First-principles data

Within OFR2, InGaNb2O8 (P2) is found to have an excess enthalpy over a mechanical mixture of P2/c InNbO4 and P2/c GaNbO4 of 13.72 meV atom⁻¹.